HSE06 on r2SCAN geometries run on amorphous In-Ga oxide (In:Ga = 1:5), O atom (bonded to 1 In and 2 Ga; 3.57 Å from the defect) at an O vacancy (charge 0; the missing O was bonded to 1 In and 2 Ga; nearest metals Ga at 1.6 Å, Ga at 2.1 Å, In at 2.2 Å, Ga at 3.0 Å and Ga at 3.3 Å) (remark: such values missed their lab check; a learned potential made the glass) finished: ¹⁷O NMR quadrupolar coupling parameter C_Q = 5.50 MHz
RPBE run on single antimony adatom on bare WC(0001) ending in W (remark: the same calculation in r2SCAN+rVV10 missed its lab check on barriers) finished: Ea for hopping along the fast-diffusion direction = 0.433 eV
r2SCAN+rVV10 run on orthorhombic (Pca2_1) Hf0.5Zr0.5O2(001) ferroelectric capacitor with O-terminated RuO2(100) electrodes at zero bias, 8 cation planes thick, ordered alloy, rutile RuO2 strained to fit the film, abrupt single-domain model, polarization counted from cubic fluorite, with 1 O removed for each outermost cation at its top interface, polarized away from the top interface, planes counted from the interface that the polarization points away from (remark: not checked against measurements; an electrode reconstructed) finished: DOS at the Fermi level in cation layer 1 = 0.030 per eV per cation, DOS at the Fermi level in cation layer 2 = 0.0016 per eV per cation, DOS at the Fermi level in cation layer 3 = 0.00011 per eV per cation, DOS at the Fermi level in cation layer 4 = 8.8e-06 per eV per cation, DOS at the Fermi level in cation layer 5 = 1e-05 per eV per cation, DOS at the Fermi level in cation layer 6 = 0.00014 per eV per cation
r2SCAN meta-GGA run on amorphous indium gallium zinc oxide with an atomic ratio of In:Ga:Zn = 3:1:1, O atom (bonded to 4 In; 3.77 Å from the defect) at interstitial H (charge +1; as a hydroxyl; nearest metals Ga at 2.4 Å, Zn at 2.4 Å, Zn at 2.7 Å, In at 3.0 Å and In at 3.2 Å) (remark: such values missed their lab check; a learned potential made the glass) finished: ¹⁷O NMR quadrupolar coupling parameter C_Q = 1.22 MHz, ηQ = 0.82
HSE06 hybrid DFT run on cassiterite (SnO2), Nb_Sn–Zn_Sn center, charge +1, spin 1, about C1 symmetry, nucleus: Sn with 6 O at 2.02 to 2.21 Å, 3.69 Å from the atom with the most spin (remark: the isotropic part lacks core polarization) finished: smallest-magnitude principal value of the ¹¹⁹Sn hyperfine tensor = 54.9 MHz, intermediate-magnitude principal value of the ¹¹⁹Sn hyperfine tensor = 57.6 MHz, largest-magnitude principal value of the ¹¹⁹Sn hyperfine tensor = 65.5 MHz
HSE06 hybrid DFT run on F-decorated V_O near the interface between amorphous Al2O3 and the (-201) face of β-Ga2O3, 6.0 Å on the β-Ga2O3 side of interface 1 (remark: one site in one model; shallow levels aren't counted) finished: stable charge across the gap of β-Ga2O3 = 1 e
HSE06-D3(BJ)//r2SCAN+rVV10 run on clean InN(0001)-(2×2) surface with In adatoms, neutral B atom on In's site, surface cell area 1.30 nm² (remark: r2SCAN+rVV10 missed its lab check; includes a rearrangement of the surface) finished: segregation energy from the fifth atomic layer to an adatom's place (negative if favourable) = 0.26 eV, segregation energy from the fifth atomic layer to a top-layer site that bears an adatom (negative if favourable) = -1.62 eV
RPBE//rev-vdW-DF2 run on CH3OH* → CH3O* + H* on acac-precovered Rh(111) (1.9 acac/nm²), 1.57 nm² cell, acac: acetylacetonate (remark: the barrier may be too high, as the path starts above the reactants' lowest state; the clean surface's cell may differ in width) finished: ΔETS relative to the clean surface (gas-phase reference for both) = 0.31 eV
r2SCAN meta-GGA run on amorphous indium gallium zinc oxide with an atomic ratio of In:Ga:Zn = 3:2:1, Zn atom (bonded to 5 O; 3.48 Å from the defect) at an O vacancy (charge +2; the missing O was bonded to 1 In, 2 Ga and 1 Zn; nearest metals In at 2.3 Å, Ga at 2.3 Å, Ga at 2.4 Å, Zn at 2.9 Å and Ga at 3.0 Å) (remark: such values missed their lab check; a learned potential made the glass; the sign means little, as η is near 1) finished: ⁶⁷Zn NQCC (C_Q) = -14.4 MHz, ηQ = 0.92
HSE06 on r2SCAN geometries run on a-In-Ga-O (cation ratio In:Ga = 3:1), In atom (bonded to 7 O; 3.17 Å from the defect) at interstitial H (charge -1; as H on metal; nearest metals In at 1.9 Å, In at 2.0 Å, Ga at 2.7 Å, In at 3.2 Å and In at 3.2 Å) (remark: such values missed their lab check, which had only other elements; a learned potential made the glass; usually not the lowest form at this charge; includes a lasting rearrangement of the glass) finished: indium-115 quadrupolar coupling C_Q = 167 MHz
r2SCAN meta-GGA run on MoSi2 (space group I4/mmm, No. 139), cleavage through a sheet of Al on Si sites in the (001) plane, C11b structure, 2.44 Al per nm² or 1 per 4 primitive cells of the plane, charge-neutral cell, cleaved between atomic planes 1.33 Å apart, Si-terminated on both sides finished: cleavage stress σ at an opening of 0.25 Å (unrelaxed) = 25.4 GPa, cleavage stress σ at an opening of 0.45 Å (unrelaxed) = 32.5 GPa, cleavage stress σ at an opening of 0.61 Å (unrelaxed) = 33.7 GPa, cleavage stress σ at an opening of 0.65 Å (unrelaxed) = 33.7 GPa, cleavage stress σ at an opening of 0.9 Å (unrelaxed) = 30.9 GPa, cleavage stress σ at an opening of 1.4 Å (unrelaxed) = 19.4 GPa
TASK run on interstitial O near the interface of amorphous Al2O3 on amorphous InGaZn4O7, 0.7 Å into the amorphous Al2O3 from interface 1, bonded to 1 Al + 3 Zn at charge +1, bonded to 1 Al + 1 Ga + 1 Zn at charge -2 (remark: one site in one model; the glass itself may hold the carrier; the defect moves or rebonds away from this site; not converged with the cell's size; the same calculation in HSE06 missed its lab check) finished: trap energy ET − EV for the 0/-2 transition, with respect to the a-InGaZn4O7 valence band = 0.17 eV
r2SCAN on r2SCAN+rVV10 geometries run on hydroxylated monoclinic HfO2(-111) surface (2.3 terminal OH/nm², 2.3 bridging OH/nm²), Ta atom (in C12H29N3Ta; bonded to 3 N, and to 2 O of the surface) of the adsorbed product of the step O-H* + Ta(NtBu)(NEt2)3 → O-Ta(NtBu)(NEt2)2* + HNEt2, coverage 0.76 × 10¹⁴ cm⁻² (remark: the product may have lower forms) finished: ground-state Bader charge of Ta = 2.60 e, QTAIM charge of Ta in the presence of the core hole, including the hole's charge = 2.36 e, Bader electrons gained by the adsorbate upon core-hole creation (overestimates the charge transfer) = 0.43
r2SCAN meta-GGA run on cuprite Cu2O, Re_Cu defect finished: nearest-neighbour Re–O distance, charge state +1 = 2.03 Å, off-center displacement of Re (charge state +1) = 0.01 Å, nearest-neighbour Re–O distance, charge state 0 = 2.04 Å, off-center displacement of Re (charge state 0) = 0.01 Å, nearest-neighbour Re–O distance, charge state -1 = 2.04 Å, off-center displacement of Re (charge state -1) = 0.36 Å
r2SCAN+rVV10//rev-vdW-DF2 run on the reaction Co(acac)3* → Co(acac)2* + acac* on Co(0001), acac: acetylacetonate (remark: this method puts whole depositions too far uphill; its magnetic state may differ from rev-vdW-DF2's) finished: ΔE_rxn (species adsorbed separately) = -0.17 eV
r2SCAN meta-GGA run on grain-boundary Y in bcc Mo, S3 (111)[1-10] symmetric tilt boundary, solute on the roomiest Mo site, 0.69 nm² of boundary per solute atom (remark: this method missed its lab check) finished: segregation energy ΔE_seg from a bulk Mo substitutional site (negative if bound) = -1.21 eV
HSE06-D3(BJ)//r2SCAN+rVV10 run on otherwise unpassivated InN(11-20) surface, reaction NH2* → NH* + H* (decomposition of an adsorbed fragment; the group's H moves to a surface N atom that is three or more bonds from its site, and its N atom bonds to a surface In atom that is two bonds from its site) at two bonded surface atoms (In-NH2 and N-H), surface cell area 1.40 nm² (remark: not checked against measurements) finished: reaction energy ΔE = 0.86 eV
r2SCAN-D4/SMD//B3LYP-D4 run on the aqueous cleavage of the Si-O bond of Si(OSi(OH)3)2(OH)-OSi(OH)3 (a cluster model of SiO2) by H3PO4, 3 further explicit waters, etchant at 1 mol/L, associative path (remark: this method missed its lab check) finished: free energy of the product complex with respect to the isolated reactants at 25 °C = 9.7 kJ/mol
PBEsol at r2SCAN's lattice run on wurtzite AlN (space group P6_3mc, No. 186), Si_Al–Y_Al center, C1-symmetric defect with net charge +1 finished: average distance between the defect Si atom and 4 neighboring N atoms = 1.769 Å
B2GP-PLYP-D3(BJ)//ωB97X-D3(BJ) run on gaseous Mo(CO)2, name: dicarbonylmolybdenum (remark: this method's mean absolute error is over its lab check's limit; a ground state's spin is unsure) finished: electron affinity E(optimized neutral) − E(optimized anion) = 1.35 eV
r2SCAN meta-GGA run on amorphous indium gallium zinc oxide with an atomic ratio of In:Ga:Zn = 1:3:6, Zn atom (with a share of the trapped electrons; neighbours O at 1.97, 2.06 and 2.17 Å; nearest metal Zn at 2.51 Å; 3.75 Å from the defect) at interstitial H (charge -1; as a hydroxyl; nearest metals Zn at 2.3 Å, Zn at 2.3 Å, Zn at 2.6 Å, Zn at 2.7 Å and In at 2.8 Å) (remark: such values missed their lab check; a learned potential made the glass; metals trap two of the electrons, and in HSE06 such forms are almost never as stable as charge +1; the sign means little, as η is near 1) finished: ⁶⁷Zn NQCC (C_Q) = 26.6 MHz, ηQ = 0.89
DD-PBE0 on HSE06 geometries run on wurtzite GaN (space group P6_3mc, No. 186), Cd_Ga–F_N center, charge 0, spin 1/2, about C1 symmetry, nucleus: Ga with 4 N at 1.93 to 1.96 Å, 3.12 Å from the atom with the most spin (remark: this charge is never the stable one; the isotropic part lacks core polarization) finished: ⁶⁹Ga isotropic hyperfine coupling = 84.0 MHz, ⁶⁹Ga anisotropic hyperfine parameter b (A∥ = a + 2b) = 3.49 MHz
BEEF-vdW on rev-vdW-DF2 geometries run on clean Au(111), ordered monolayer of the phosphonic acid C6H6F9O3P (R-PO(OH)2 → RPO3H* + ½ H2, R = 1H,1H,2H,2H-perfluorohexyl), molecules packed at 2.75 per nm², 1 to a cell (remark: not checked against measurements; without the herringbone reconstruction) finished: grafting energy per molecule from the vapour onto the ungrafted surface (favourable when negative) = -0.47 eV, φ (uncoated substrate) = 5.37 eV
r2SCAN molecular dynamics run on HCl-treated α-cristobalite SiO2(101), 4.9 single silanols and 4.9 added HCl per nm², one impact of a neutral 50 eV Ar atom, incidence along the normal, b = 1.42 Å to Cl at height 2.3 Å above the top and b = 0.07 Å to H at height 0.8 Å above the top, aimed 0.1 Å from the highest Si atom, slab at 0 K, depths referenced to the host's highest atom, positive below, negative above (remark: one trajectory, not a mean) finished: projectile KE after 0.8 fs = 50.00 eV, projectile KE after 5 fs = 49.89 eV, projectile KE after 9.2 fs = 49.13 eV, projectile KE after 13.4 fs = 45.85 eV, projectile KE after 17.7 fs = 39.30 eV, projectile KE after 22.4 fs = 36.50 eV